Calculated properties

HSE06-D3(BJ)//r2SCAN+rVV10 with a ωB97M-V cluster correction gives the reaction C2H2(g) → C2H2* (addition to dangling bonds; one C atom bonds to the bare site) at a bare C atom on otherwise hydrogen-covered 4H-SiC(000-1) (H adsorbed on a neighbouring C atom, 0.98 nm² slab cell) (remark: r2SCAN+rVV10 missed its lab check on barriers) a transition-state energy relative to the adsorbed state of 0.29 eV, a transition-state energy relative to the separated reactants of 0.04 eV and a reverse barrier of 1.31 eV.

rev-vdW-DF2//r2SCAN+rVV10 gives the reaction Si2H6(g) → Si2H5* + H* (dissociative adsorption) at the two atoms of one dimer (bare Si and bare Si) on clean Si(001)-2×1 at an in-plane strain of +1.5% (periodic surface cell, 2.44 nm²) (remark: r2SCAN+rVV10 missed its lab check on barriers) a transition-state energy relative to the adsorbed state of 0.26 eV, a transition-state energy relative to the separated reactants of -0.36 eV, a reverse barrier of 1.97 eV and an overall energy barrier (largest rise from any state to a later one) of 0.26 eV.

HSE06-D3(BJ)//r2SCAN+rVV10 gives the reaction Zn (adatom) + Ga (top layer) → Zn (top layer) + Ga (adatom) (an adatom's exchange into the top layer) on clean GaP (110) facet (periodic surface cell, 1.25 nm²) (remark: not checked against measurements) a forward reaction barrier, E<sub>a</sub>,fwd of 1.40 eV and an E<sub>a</sub>,rev (from an intermediate) of 1.45 eV.

r2SCAN+rVV10 gives the reaction OH* + H2 → H* + H2O on OH-terminated wz-CoO(0001), 5.7 bridge-bonded OH per nm², a model for cobalt's native oxide (simulation cell cross-section 1.40 nm²) (remark: this method missed its lab check on barriers) a ΔE‡ (from the adsorbed state) of 0.31 eV and a transition-state energy relative to the separated reactants of 0.20 eV.

rev-vdW-DF2//r2SCAN+rVV10 gives the reaction Mo(C6H6)2 → C12H11Mo* + H* (by C-H scission) at a full inhibitor layer of (dimethylamino)trimethylsilane (bound by SiMe3(NMe2) → SiC5H14N* + ½ H2; 2.0 per nm²) on clean (110) facet of Mo (simulation cell cross-section 1.54 nm²) (remark: not checked against measurements; an unconfirmed saddle; the inhibitors move aside, over an unknown barrier) a ΔE‡ (from the adsorbed state) of 1.16 eV.

RPBE//r2SCAN+rVV10 gives the etch step (*N)2(*NH)SiBr + HF(g) + H2O(g) → (*N)2(*NH)SiF + HBr(g) + H2O(g) (HF replacing Br, with H2O as the proton's relay) on β-Si3N4(0001) with 6.0 NH2 and 6.0 NH per nm² (1.50 nm² cell) (remark: r2SCAN+rVV10 missed its lab check on barriers; a higher saddle may lie on the way; the saddle covers only part of the step) an intrinsic activation barrier (referenced to the adsorbed reactants) of 1.39 eV, a transition-state energy relative to the separated reactants of 0.70 eV and a reverse barrier from the adsorbed products of 1.63 eV.

r2SCAN+rVV10 predicts that the reaction Hf(NEtMe)4 → Hf(NEtMe)3* + NEtMe* (Hf(NEtMe)4 = tetrakis(ethylmethylamido)hafnium) on bare a-HfO<sub>2</sub> (simulation cell cross-section 1.19 nm²) (remark: this method missed its lab check on barriers; crowded by its periodic images; one patch of a glass that a learned potential made; the adsorbed molecule has a nearly broken bond) has a ΔE‡ (from the adsorbed state) of 0.35 eV.

r2SCAN+rVV10 predicts that the reaction Ru(C6H6)(chd·H)* + H2 → RuH(C6H6)(chd·H)* + H* (with that H on an atom that held the fragment, and then RuC12H16 leaves to the gas) on amorphous SiO2 with 4.1 OH per nm², carrying the product of O-H* + Ru(C6H6)(chd) → O-Ru(C6H6)(chd·H)* (simulation cell cross-section 1.45 nm²) (remark: not checked against measurements; a lower path may exist; one patch of a glass that a learned potential made; the precursor's own reaction is doubtful; the reference surface relaxed to a lower form; the slab has a lower form) has a ΔE‡ (from the adsorbed state) of 0.84 eV and a transition-state energy relative to the separated reactants of 0.75 eV.

r2SCAN+rVV10 gives the reaction HfCp(OMe)3 → Hf(C5H5)(OMe)2* + OMe* (HfCp(OMe)3 = (cyclopentadienyl)trimethoxohafnium) on amorphous Al<sub>2</sub>O<sub>3</sub> film surface with an areal OH density of 7.2/nm² (simulation cell cross-section 1.11 nm²) (remark: this method missed its lab check on barriers; a lower path may exist; crowded by its periodic images; one patch of a glass that a learned potential made; the slab has a lower form) a ΔE‡ (from the adsorbed state) of 0.52 eV and a transition-state energy relative to the separated reactants of -1.50 eV.

optB88-vdW//r2SCAN+rVV10 predicts that the reaction C6H9* + H2O → hexyne + OH* at a full inhibitor layer of 3-hexyne (bound by hexyne → C6H9* + ½ H2; 3.2 per nm²) on bare Ru(0001) (1.57 nm² cell) (remark: r2SCAN+rVV10 missed its lab check on layers' densities and losses; a higher saddle may lie on the way) has a ΔE‡ (from the adsorbed state) of 0.86 eV and a transition-state energy relative to the separated reactants of 0.65 eV.

optB88-vdW//r2SCAN+rVV10 gives the reaction Mo(CO)5* + H2 → Mo(CO)5(H2) (which leaves the surface) on TiN(111), with a full layer of O in the places of the next N, and H on one O in three, carrying the product of Mo(CO)6 → Mo(CO)5* + CO (simulation cell cross-section 0.93 nm²) (remark: not checked against measurements; the precursor's own reaction is doubtful) a ΔE‡ (from the adsorbed state) of 0.85 eV, a transition-state energy relative to the separated reactants of 0.71 eV and a final-state energy with products adsorbed, relative to reactants at infinite separation of 0.14 eV.

rev-vdW-DF2//r2SCAN+rVV10 predicts that the etch step *Rh + *Br → RhBr(g) (the Rh is an adatom, and takes Br from the terrace) on Rh(111) with a terrace Br coverage of 1.0 nm⁻² (0.99 nm^2 surface supercell) (remark: not checked against measurements; its electronic state is in doubt; r2SCAN+rVV10's magnetism here may be an artefact) has a forward activation energy, relative to the initial state (IS) of 0.17 eV and a reverse barrier from the adsorbed products of 0.17 eV.

HSE06-D3(BJ)//r2SCAN+rVV10 with a ωB97M-V cluster correction gives the etch step H(g) → H (on its neighbour Ge), with none of the surface's bonds parted (the first reaction of H• near the Ge-Ge back bond of (*Ge)3GeCl) on Cl-terminated Ge(111) with one Cl per top-layer Ge atom (1.25 nm^2 surface supercell) (remark: r2SCAN+rVV10 missed its lab check on barriers; a lower path may exist; another bond may react more easily; semilocal DFT tends to lower or remove radicals' barriers; the saddle may be that of another motion) a ΔE‡ relative to the adsorbed state of 0.21 eV, a transition-state energy relative to the separated reactants of 0.21 eV and an overall barrier (largest rise from any state to a later one) of 0.21 eV.

r2SCAN+rVV10 gives the ligand transfer O* + SO2Cl2 → O-SO2Cl* + Cl*, which hands Cl to a top Mo atom (originally bonded to 6 O) on clean α-MoO<sub>3</sub>(010) (1.29 nm^2 surface supercell) (remark: not checked against measurements; a lower path may exist; the slab may be too thin) a ΔE‡ relative to the adsorbed state of 2.43 eV, a transition-state energy relative to the separated reactants of 2.05 eV, a reverse barrier of 1.68 eV and an overall barrier (largest rise from any state to a later one) of 2.43 eV.

rev-vdW-DF2//r2SCAN+rVV10 gives the ligand transfer F* + Al(CH3)3 → CH3* + AlF(CH3)2, which hands CH3 to the added Al atom (originally bonded to 5 F) on α-AlF3(01-12) with one added AlF3 unit (1.92 nm² cell) (remark: r2SCAN+rVV10 missed its lab check on barriers; a higher saddle may lie on the way; much of the barrier may be the way back from a partly reacted state; the barrier may be largely the molecule's release from another site) a ΔE‡ relative to the adsorbed state of 1.38 eV, a transition-state energy relative to the separated reactants of -0.24 eV, a reverse barrier from the adsorbed products of 2.01 eV and a largest cumulative energy rise from any state to a later one on the reaction and desorption pathway of 1.87 eV.

r2SCAN+rVV10 gives the reaction SiH2Cl2(g) → SiHCl2* + H* (dissociative adsorption; SiHCl2 goes to the Sn atom and H to the Si atom) at the two atoms of one dimer (bare Si and bare Sn) on bare Si(001)-2×1 surface (periodic surface cell, 2.36 nm²) (remark: this method missed its lab check on barriers; the saddle covers only part of the step) a transition-state energy relative to the adsorbed state of 0.27 eV and a transition-state energy relative to the separated reactants of -0.27 eV.

rev-vdW-DF2//r2SCAN+rVV10 predicts that the etch step CHF3(g) → CHF2 (near the surface, with no covalent bond to it) + F (on 1 Ni) (CHF3 breaking its C-F bond) on bare NiO(100) (1.38 nm² cell) (remark: not checked against measurements; its electronic state is in doubt; no Hubbard U) has a ΔE‡ relative to the adsorbed state of 1.97 eV, a transition-state energy relative to the separated reactants of 1.74 eV, a reverse barrier of 0.30 eV and an overall barrier (largest rise from any state to a later one) of 1.97 eV.

ωB97M-V//r2SCAN+rVV10 predicts that the etch step *Zn + *OH + HF(g) → *Zn-F + H2O(g) (HF turning OH into H2O, with its F going to Zn; once the site has reacted with 1 HF) on clean amorphous InGaZnO<sub>4</sub> surface (1.16 nm^2 surface supercell) (remark: not checked against measurements; a barrierless path may exist; one patch of a glass that a learned potential made; the saddle may be that of another motion) has an activation energy from an intermediate of 0.23 eV and a transition-state energy relative to the separated reactants of 0.04 eV.

rev-vdW-DF2//r2SCAN+rVV10 predicts that the reaction N-H* + N-AlMe2* → (N)2AlMe* + CH4 (later ligand exchange; following N-H* + AlMe3 → N-AlMe2* + CH4; the grafted Al is bonded to one N and one NH2 of the surface) on AlN(10-10) with NH<sub>2</sub> on every surface Al and H on every surface N, one per atom (periodic surface cell, 0.93 nm²) (remark: r2SCAN+rVV10 missed its lab check on barriers; a higher saddle may lie on the way; a lower path may exist) has a forward reaction barrier, E<sub>a</sub>,fwd of 1.49 eV and a reverse barrier from the adsorbed products of 1.06 eV.

rev-vdW-DF2//r2SCAN+rVV10 predicts that the reaction HfCp2Me2 → Hf(C5H5)2Me* + Me* (HfCp2Me2 = bis(cyclopentadienyl)dimethylhafnium) on hydroxylated monoclinic ZrO2(-111), with 4.5 bridging OH per nm² (1.33 nm² cell) (remark: r2SCAN+rVV10 missed its lab check on barriers; a lower path may exist; includes a rearrangement of the surface) has a ΔE‡ (from the adsorbed state) of 0.62 eV.

HSE06-D3(BJ)//r2SCAN+rVV10 gives the reaction C6H11* + H2 → C6H12 + H* at a full inhibitor layer of 3-hexyne (bound by hexyne + H* → C6H11*; 2.7 per nm²) on amorphous TiO<sub>2</sub> film surface with an areal OH density of 4.1/nm² (simulation cell cross-section 1.46 nm²) (remark: r2SCAN+rVV10 missed its lab check on layers' densities and losses; one patch of a glass that a learned potential made) a ΔE‡ (from the adsorbed state) of 3.21 eV, a transition-state energy relative to the separated reactants of 3.12 eV, a final-state energy with products adsorbed, relative to reactants at infinite separation of -0.86 eV, a net reaction energy with reactants and products at infinite separation of -0.19 eV and a desorption energy E<sub>des</sub> of the gas-phase product of 0.67 eV.

RPBE//r2SCAN+rVV10 gives the reaction AsH3(g) → AsH2* + H* (dissociative adsorption; AsH2 goes to the Ga atom and H to the As atom) at a threefold atom at the trench's edge and the dimer atom that it bears (bare Ga and bare As) on clean GaAs(001)-β2(2×4) (periodic surface cell, 2.55 nm²) (remark: r2SCAN+rVV10 missed its lab check on barriers) a transition-state energy relative to the adsorbed state of 0.96 eV, a transition-state energy relative to the separated reactants of 0.92 eV and a reverse barrier of 1.21 eV.

HSE06-D3(BJ)//r2SCAN+rVV10 gives the reaction P (adatom) + As (top layer) → P (top layer) + As (adatom) (an adatom's exchange into the top layer) on clean AlAs (110) facet (periodic surface cell, 1.36 nm²) (remark: not checked against measurements; a lower path may exist) a forward reaction barrier, E<sub>a</sub>,fwd of 0.70 eV and a reverse barrier of 0.77 eV.

r2SCAN+rVV10 predicts that the reaction Si2H6(g) → Si2H5* + H* (dissociative adsorption) at neighbouring atoms of two dimers in one row (bare Ge and bare Ge) on clean Si(001)-2×1 (2.36 nm² cell) (remark: this method missed its lab check on barriers; a state with two lone dangling bonds may have a lower, spin-polarized form) has a transition-state energy relative to the adsorbed state of 0.54 eV, a transition-state energy relative to the separated reactants of -0.08 eV, a reverse barrier of 1.71 eV and an overall energy barrier (largest rise from any state to a later one) of 0.54 eV.

PBE0-D3(BJ) on r2SCAN+rVV10 geometries gives the reaction Si-O + H2O → Si-OH + H-O of one molecule with one Si-O bond in Na<sub>2</sub>Si<sub>2</sub>O<sub>5</sub> with an amorphous structure (for one 1.57 Å Si–O bond chosen for a low-energy transition state, attacked Si bonded to 4 O, leaving O bonded to 1 Si and 3 Na at 92°, 100° and 147° to that bond) (remark: barely checked against measurements; a learned potential made the glass; other bonds change too; probably about 0.2 eV too low, to judge by coupled cluster on molecules; the search is unsure in glasses with a metal; includes the molecule's move from another atom, where it may react more easily; the attacked bond doesn't fully break) a reaction barrier measured from the molecule's most stable state beside the bond of 0.72 eV.